First-principles data

An O atom (bonded to 2 In and 2 Zn at 1.92 to 2.30 Å) in low-density amorphous InGaZnO4 (5.53 g/cm³) (quenched sample no. 8, free of defects) was studied in r²SCAN (remark: such values missed their lab check; a learned potential made the glass), where its ¹⁷O NMR quadrupolar coupling parameter C_Q equals 2.43 MHz and its asymmetry ηQ of the quadrupole coupling tensor equals 0.85.